tetragonal MnRu2Sc (P4/mmm) by DFT-r2SCAN -> interband ε2 (0.5 eV) 65, interband ε2 (0.75 eV) 41, interband ε2 (1 eV) 28, interband ε2 (1.25 eV) 26, interband ε2 (1.5 eV) 25, interband ε2 (2 eV) 18
TiNiGe (Pnma) by DFT-r2SCAN -> interband ε2 (3 eV) 12, interband ε2 (5 eV) 10